{"formula": "PdZnAu5W", "sg": "Fmm2, #42", "xc": "r²SCAN", "remark": "doubtful: the cell and its end members may not have kept one structure", "energy of mixing from WAu5Pd2 and WAu5Zn2 in the Fmmm structure [meV/atom]": -22.42}